According to HSE06 on r2SCAN geometries, an O atom (bonded to 1 In, 1 Ga and 1 Zn; 3.30 Å from the defect) at an O vacancy holding two H (charge +2; as one H on metal and a hydroxyl; the missing O was bonded to 2 In and 1 Ga; nearest metals Ga at 1.8 Å, In at 2.1 Å, In at 3.0 Å, Ga at 3.7 Å and Ga at 3.7 Å) in amorphous InGaZnO4 (remark: such values missed their lab check; a learned potential made the glass) has a quadrupole coupling C_Q of ¹⁷O of 5.12 MHz.
At the r2SCAN-D4//ωB97X-D3(BJ) level, WOF → WO + F (gas phase) (remark: not checked against measurements; a ground state's spin is unsure) shows a bond dissociation energy at 0 K of 6.32 eV.
At the rev-vdW-DF2 on r2SCAN+rVV10 geometries level, an isolated C atom on unsupported monolayer WS2 (1H phase) with one upper-surface S vacancy (remark: r2SCAN+rVV10 missed the one such barrier measured; bonds of the sheet break open; only between two bound sites, not for getting free; partly strain, at r2SCAN+rVV10's lattice constant) shows a barrier to pass through the sheet from where it lands (from above) of 5.04 eV and a barrier to pass through the sheet from where it lands (from below) of 0.93 eV.
At the PBE0-D3(BJ)/SMD//B3LYP-D4 level, the aqueous oxidation of the Si-H bond of Si-H on the dimer of a nine-atom cage cut from Si(100) and capped with H (a cluster model of silicon) by HO2⁻ (stepwise oxidative pathway, 1 M etchant, 3 added explicit waters) (remark: this method missed its lab check; the change with temperature is unreliable) shows a log10 of the Eyring rate per bond in s⁻¹ (80 °C, 1 mol/L of etchant) of 1.2.
At the RPBE//r2SCAN+rVV10 level, initially clean m-HfO2(001) with 8.5 HCl/nm² adsorbed (rearranged structure) (1.05 nm² surface cell) (remark: a rebuilt layer, which a real surface needn't reach) shows a shift of the vacuum level from the unmodified surface (against the potential deep in the slab) of 1.13 eV.
At the harmonic transition-state theory on RPBE//rev-vdW-DF2 level, the reaction SiFI* → SiI* + F* on Si-terminated PtSi(011) (axes b < a < c) shows a log10 of the forward rate constant in s⁻¹ (200 °C) of 4.9, a log10 of the forward rate constant in s⁻¹ (300 °C) of 6.2, a log10 of the forward rate constant in s⁻¹ (400 °C) of 7.1 and a log10 of the backward rate constant in s⁻¹ (300 °C, per site at unit coverages) of 1.7.
At the DD-r2SCAN level, an Au(Al) center in α-Al2O3 (space group No. 167) (minimum-energy configuration at every charge state) (remark: the supercell may bias an open shell's anisotropy; not checked against measurements) shows a lowest principal value of the elastic dipole (positive if it expands the crystal) (charge -1, Fermi level at the valence band top) of 13.9 eV, a middle principal value of the elastic dipole (positive if it expands the crystal) (charge -1, Fermi level at the valence band top) of 25.4 eV and a highest principal value of the elastic dipole (positive if it expands the crystal) (charge -1, Fermi level at the valence band top) of 31.1 eV.
According to HSE06-D3(BJ)//r2SCAN+rVV10, the reaction O-H* + SiH3Me → O-SiH2Me* + H2 (SiH3Me = methylsilane) on a-Si2N2O with NH2, OH and NH surface densities of 1.7, 3.4 and 3.4 nm⁻² (1.18 nm² supercell) (remark: not checked against measurements; its edge-sharing tetrahedra may be unusually reactive; one patch of a glass that a learned potential made; the gaseous product is hardly bound there; the slab has a lower form) has a reaction energy (from the separated reactants to the adsorbed products) of -1.09 eV.
At the r2SCAN+rVV10 level, In on N's site in free-standing monolayer h-BN (remark: not checked against measurements) shows a formation energy when neutral (from solid In and N2 gas) of 8.81 eV.
At the rev-vdW-DF2//r2SCAN+rVV10 level, the reaction SiH2Cl2(g) → SiHCl2* + H* (dissociative adsorption) at two neighbouring rebonded atoms at a step's foot (bare Si and bare Si) on clean, stepped (001) surface of silicon (2×1, SB steps, rebonded edge) (4.73 nm² surface cell) (remark: r2SCAN+rVV10 missed its lab check on barriers; a structure isn't fully relaxed; its electronic state is in doubt; the steps were kept buckled, though a level form with spins is lower in some methods) shows a reverse barrier of 1.88 eV.
According to PBEsol on r2SCAN geometries, Sc on Zn's site at the coherent twin boundary on (111) in ZnTe (space group F-43m) (a rotation twin, charge +1) (remark: not checked against measurements) has a segregation energy (on the site nearest the fault plane, negative if bound, from the side of the polar fault on which the guest's energy is lower) of -0.029 eV and a segregation energy (on the lowest site near the fault, negative if bound, from the side of the polar fault on which the guest's energy is lower) of -0.033 eV.
According to r2SCAN+rVV10//rev-vdW-DF2, the elementary step MoCl4* → MoCl3* + Cl* on B-covered Mo(110) with 23.2 preadsorbed B atoms per nm² (surface cell area 1.12 nm²) (remark: the same calculation in rev-vdW-DF2 missed its lab check on clean surfaces' barriers; an adsorbed state may be short-lived; the barrier may be too low, as DFT didn't follow the whole path) has an activation barrier from the adsorbed reactant of 0.98 eV.
According to RPBE on rescaled r2SCAN geometries, an unsupported 1.77-nm-thick nanosheet with (10-10) faces, made of WC (space group No. 187) (thickness: 14 atomic layers, surfaces: nonequivalent, top termination: C) (remark: functionals differ widely on its moments) has a density of states at the Fermi level of 0.322 states/(eV atom).
According to PBEsol ΔSCF on r2SCAN geometries, a W atom (bonded to 2 O at 2.10 to 2.14 Å and 6 W at 2.66 to 3.29 Å; in the electrode's outer plane) in a stack of monoclinic HfO2(010) between W(110) electrodes (remark: atoms' shifts narrowly missed their lab check; one small model of the interface) has a core-level W 4f7/2 binding energy (from the Fermi level, calibrated to one measured line) of 31.58 eV, a core-level W 4f binding-energy shift (relative to the mean line inside the electrode) of 0.49 eV, an initial-state part of the W 4f shift (relative to the mean line inside the electrode) of 0.63 eV and a final-state (screening) part of the W 4f shift (relative to the mean line inside the electrode) of -0.14 eV.
According to r2SCAN-D4/SMD//B3LYP-D4, NH3-assisted hydrolysis of the B-O bond in B(OH)2-OSi(OH)3 (a borosilicate glass cluster model) in aqueous solution (3 added explicit waters, c(etchant) = 1 mol/L, along the associative path) (remark: this method missed its lab check; the change with temperature is unreliable) has a log10 of the Eyring rate per bond in s⁻¹ (80 °C, 1 mol/L of etchant) of 6.4.
According to r2SCAN+rVV10, thiophene adsorbed on TiN(111), with a full layer of O in the places of the next N (associative (non-dissociative) adsorption at 1.08 nm⁻²) (remark: an idealized termination) has a deformation energy of the surface of 0.01 eV, a deformation energy of the adsorbate of 0.00 eV, an interaction energy of the deformed adsorbate and surface of -0.49 eV and a nonlocal dispersion term of the adsorption energy of -0.34 eV.
According to r2SCAN, Nb at the Mo(110)/N-terminated wurtzite AlN(000-1) coincidence interface (one impurity atom per 0.84 nm², near-coincidence match of 6:5 surface cells, in-plane rotation 19.5°, misfit accommodated by straining AlN 1.4% and -0.6%) (remark: this method missed its lab check; an idealized interface, with no sites tried inside the AlN) has a Rice-Wang change in the work of separation per solute atom (negative if embrittling) (solute on the Mo fracture surface) of 0.26 eV and a change in the work of separation per area (solute on the Mo fracture surface) of 0.05 J/m².
According to r2SCAN+rVV10//rev-vdW-DF2, the CH2C(CH2)C(CH)CH_ads → CH2C(CH2)CCH_ads + CH_ads step on the Ru/Si-terminated surface of CsCl-type RuSi(110) (remark: the same calculation in rev-vdW-DF2 missed its lab check; the surface itself rearranges) has an activation barrier from the adsorbed reactant of 1.33 eV.
At the r2SCAN + defect scattering theory level, a Ti(Al) center in Al3Zr (space group No. 139) (Wyckoff position 4c (Al), D0_23 phase) (remark: not checked against measurements; it's magnetic in only some functionals) shows a residual resistivity in the dilute limit (averaged over directions) of 25.0 μΩ cm per at.%, a residual resistivity in the dilute limit (along a) of 18.1 μΩ cm per at.% and a residual resistivity in the dilute limit (along c) of 38.9 μΩ cm per at.%.
According to rev-vdW-DF2 with spin-orbit coupling, an antiparallel bilayer of GaSe in AbbA BaaB stacking (sites lettered from the bottom, anions in capitals) (remark: not checked against measurements) has a valence band maximum relative to the vacuum above (at 0.14 of the way from Γ to K) of -5.662 eV, a share of the valence band maximum on layer 1 from the bottom of 50 %, a share of the valence band maximum on layer 2 from the bottom of 50 %, a conduction band minimum relative to the vacuum above (at Γ) of -4.290 eV, a share of the conduction band minimum on layer 1 from the bottom of 50 % and a share of the conduction band minimum on layer 2 from the bottom of 50 %.
According to optB88-vdW//rev-vdW-DF2, the SiIN(CH3)2–TiSi2(131) adsorption system (Strukturbericht C54 substrate, Si/Ti termination, Miller indices in the a < b < c setting) (remark: the same calculation in rev-vdW-DF2 missed its lab check; a bond is so stretched that an adsorbate may be little more than its pieces; some starts fell apart, so it may be short-lived) has a formation energy (against CH4(g), NH3(g), SiH4(g), HI(g) and H2(g)) of -1.93 eV.
At the HSE06 on r2SCAN+rVV10 geometries level, a rocksalt (RS) Al0.75Sc0.25N supercell with 6.25 substitutional Mg atoms per 100 cation sites and 2.08 compensating vacancies per 100 N sites (cell and ions relaxed to zero stress, single Al33Sc12Mg3N47 SQS cell) (remark: not checked against measurements) shows a highest filled level relative to the wurtzite phase's (aligned at the anions) of 0.78 eV and a lowest empty level relative to the wurtzite phase's (aligned at the anions) of 0.24 eV.
According to PBE0-D3(BJ), the gas-phase reaction Cr(CO)5(PEt3) → Cr(CO)4(PEt3) + CO (remark: this method missed its lab check) has a bond dissociation enthalpy at 298 K of 191.6 kJ/mol and a reaction entropy at 298 K and 1 bar of 175 J/(mol K).
At the r2SCAN+rVV10 level, one HCl molecule in hydrogenated amorphous silicon carbon nitride (SiCN:H) with 21 at.% H (model composition Si46N32C26H28) (at rest in the lowest-energy site of one cell, centered 2.68 Å from the nearest atom of the pristine glass, shortest contact H–N 1.68 Å) (remark: the glass is a bond-switching model; for the intact gas, which may also react with the glass) shows a Bader charge of the molecule of -0.09 e, a bond length in the molecule of 1.361 Å, a largest displacement of an atom of the glass of 0.15 Å and a strain energy of the glass of 0.06 eV.
At the HISS + transition-state theory with a kT/h prefactor level, normal Zn-O bond near the interface of a-SiO2 on a-InGaZnO4 (0.6 Å into the amorphous SiO2 from interface 1, total charge 0, reaction: Zn-O + HF → Zn-F + H-O) (remark: one path at one site in one model; an end point may not be fully relaxed; not checked against measurements) shows a log10 of the zero-point-corrected forward rate per second (at 125 °C) of -2.7 and a log10 of the zero-point-corrected forward rate per second (at 400 °C) of 3.9.
According to LAK on r2SCAN geometries, a Ga atom (bonded to 5 O; 2.75 Å from the defect) at an O vacancy holding one H (charge -1; as H on metal; the missing O was bonded to 3 Ga; nearest metals Ga at 1.5 Å, Ga at 1.7 Å, Ga at 2.1 Å, Ga at 3.2 Å and Ga at 3.4 Å) in amorphous oxide of Ga and Zn in the atomic ratio 5:1 (remark: such values missed their lab check; a learned potential made the glass; metals trap two of the electrons, and in HSE06 such forms are almost never as stable as charge +1) has a quadrupole coupling C_Q of ⁷¹Ga of 19.0 MHz.
According to transition-state theory on rev-vdW-DF2//r2SCAN+rVV10, the ligand transfer O* + NbF5 → O-NbF4* + F*, which hands F to a top Cu atom (originally bonded to 3 O) on bare CuO(111) (1.39 nm² cell) (remark: not checked against measurements; a higher saddle may lie on the way; its electronic state is in doubt; r2SCAN+rVV10 distorts this crystal's cell) has a log10 of the rate constant of crossing the barrier in s⁻¹ (from the adsorbed state, 150 °C) of 4.2, a log10 of the rate constant of crossing the barrier in s⁻¹ (from the adsorbed state, 250 °C) of 5.7 and a log10 of the rate constant of crossing the barrier in s⁻¹ (from the adsorbed state, 350 °C) of 6.7.
According to r2SCAN, an O atom (bonded to 1 In and 3 Zn; 3.58 Å from the defect) at an O vacancy (charge +2; the missing O was bonded to 2 In and 2 Zn; nearest metals In at 2.1 Å, Zn at 2.6 Å, Zn at 2.6 Å, In at 2.7 Å and Zn at 3.2 Å) in amorphous oxide of In and Zn in the atomic ratio 1:3 (remark: such values missed their lab check; a learned potential made the glass; includes a lasting rearrangement of the glass) has a quadrupole coupling C_Q of ¹⁷O of 1.63 MHz and a field-gradient asymmetry η of 0.31.
According to PBE0-D3(BJ) on r2SCAN+rVV10 geometries, the reaction B-O + HF → B-F + H-O of one molecule with one B-O bond in borophosphosilicate glass with a 3:2:14 molar ratio of boron to phosphorus to silicon (model composition Si28B6P4O75) (single site picked for low TS energy, d(B–O) = 1.36 Å, attacked B coordination 3 O, leaving O coordination 1 B + 1 Si, ∠B–O–Si = 139°) (remark: not checked against measurements; the glass is a bond-switching model) has an energy of the molecule beside the bond before it reacts (relative to the free gas and the empty glass) of -0.34 eV.
According to RPBE on r2SCAN geometries, vacancy-mediated aluminum diffusion in Cu (space group No. 225) (occupying the Cu lattice site, associated with a missing Cu atom) (remark: the same calculation in r2SCAN missed its lab check on differences between solutes) has an activation energy of diffusion with equilibrium vacancies of 1.57 eV and an activation energy of diffusion at a fixed vacancy concentration of 0.60 eV.
At the PBEsol level, Al-substituted polar orthorhombic HfO2 with Al on 6.25% of cation sites and 1.56% of the O sites vacant to compensate it ((111) thin film under -2% biaxial strain, one quasirandom Hf30Al2O63 supercell) (remark: not checked against measurements; the polar phase is strongly distorted) shows a mean static permittivity (at fixed strain) of 27.6, a static permittivity normal to the film (at fixed strain) of 25.4, a mean optical permittivity of 5.00, a static permittivity along the long axis a (at fixed strain) of 19.7, a static permittivity along b (at fixed strain) of 31.0 and a static permittivity along the polar axis c (at fixed strain) of 32.1.
At the r2SCAN+rVV10 level, monoclinic ZrO2 (P21/c) alloyed with Te at 3.12% of the metal sites (cell and ions relaxed to zero stress, single Zr31TeO64 SQS cell) shows a mean Bader charge of Te of 2.49 e, a mean Bader charge of Zr of 2.68 e and a mean Bader charge of O of -1.34 e.